Calculations on 12.5 cation% Ge-substituted m-phase ZrO$_2$ (P21/c) with sequential dopant filling of contiguous cation layers stacked along the a direction of the polar phase (stress-free, Zr28Ge4O64 cell) with r2SCAN+rVV10 yield a calculated density of 5.819 g/cm3 and an effective frequency of the polar lattice vibrations of 343 cm^-1.